Computed values

Co7Pb [I4/mmm, #139] | DFT (PBEsol) | E_f 0.2 eV atom⁻¹
HfZr2S2Se4 [P3m1] | rev-vdW-DF2 (remark: doubtful: the gap is so narrow that the bands may be inverted) | hole effective mass (harmonic mean over directions) 0.261 mₑ